Simulation summary

crystal; case; theory; transition-state level on the energy profile, with the gas-phase reactant as zero [eV]; transition-state energy relative to that on the clean surface, both referenced to the gas phase [eV]
reaction Ru(CH2CHCHCH2)(PhEt)* → Ru(cyclo[C(CHCH3)CHCHCHCHCH])(CH2CHCHCH2)* + H* on Ru(0001) precovered with 1.3 PhEt per nm²; 1.59 nm² cell, PhEt: ethylbenzene; RPBE//rev-vdW-DF2; 1.42; 1.27
reaction Mo((CH3)3CN)2(N(CH3)2)2* → Mo((CH3)3CN)(N(CH3)2)2* + (CH3)3CN* on Mo(110) precovered with 9.1 H per nm²; surface cell area 1.75 nm²; RPBE//rev-vdW-DF2; 0.65; 0.87